Calculated properties

| Crystal | Space group | System | Functional | Result |
|---|---|---|---|---|
| Bi₄S₃Te₃ | C2/m, no. 12 | - | PET-OMAD-S+D3(BJ) (machine-learned potential) | energy of formation -0.32 eV/atom |
| MgPbO2 | P4mm | sheet, 2 layers | rev-vdW-DF2 | calculated band gap 2.17 eV |